First-principles data

In on Hf's site next to a vacancy of O in monoclinic HfO2 in P21/c was studied in r2SCAN, where its lowest energy found relative to the nearest pair (charge +1, 4.87 Å apart) equals 0.70 eV and its lowest energy found relative to the nearest pair (charge +1, 4.98 Å apart) equals 0.70 eV.
The Be_Ga-O_As associate in zinc-blende gallium arsenide in F-43m, no. 216 was studied in r2SCAN, where its lowest energy found relative to the nearest pair (charge 0, 4.7 Å apart) equals 0.37 eV.
The Ca_Ga-P_N associate in alpha-gallium nitride was studied in r2SCAN (remark: Ca_Ga–P_N can rearrange into a lower defect), where its lowest energy found relative to the nearest pair (charge -1, 3.23 Å apart) equals -1.13 eV, its lowest energy found relative to the nearest pair (charge -1, 3.73 Å apart) equals -0.72 eV, its lowest energy found relative to the nearest pair (charge -1, 3.74 Å apart) equals -0.61 eV and its lowest energy found relative to the nearest pair (charge -1, 4.54 Å apart) equals -0.42 eV.
Within r2SCAN, C on Si's site next to Cl on C's site in 4H-SiC in P63mc (remark: C_Si–Cl_C can rearrange into a lower defect) is found to have a lowest energy found relative to the nearest pair (charge +3, 3.61 Å apart) of 1.70 eV.
The Hf_In-Hf_In associate in bixbyite indium oxide in Ia-3, no. 206 was studied in r2SCAN, where its lowest energy found relative to the nearest pair (charge +2, 5.08 Å apart) equals -0.01 eV and its lowest energy found relative to the nearest pair (charge +2, 5.13 Å apart) equals -0.02 eV.
Within r2SCAN, Ga on Al's site next to Mg on Al's site in wurtzite AlN in P63mc is found to have a lowest energy found relative to the nearest pair (charge -1, 4.37 Å apart) of -0.04 eV.